Computed values

orthorhombic Ba2PO3N in Pnma, #62
functional: HSE06 hybrid DFT
calculated energy band gap: 4.95 eV

monoclinic CuAgRbCl5 in C2/c, #15
functional: r2SCAN+U+rVV10
volume per atom: 25.9 Å³/atom

tetragonal Th5GaSe4 in I4/m, #87
functional: r2SCAN+rVV10
absorptive part of the interband relative permittivity at 0.5 eV: 84
absorptive part of the interband relative permittivity at 0.75 eV: 47
absorptive part of the interband relative permittivity at 1 eV: 22
absorptive part of the interband relative permittivity at 1.25 eV: 14
absorptive part of the interband relative permittivity at 1.5 eV: 12
absorptive part of the interband relative permittivity at 2 eV: 8.6

tetragonal Ga2Sc4O in I4/mmm, #139
functional: r2SCAN meta-GGA
bulk modulus B0: 94 GPa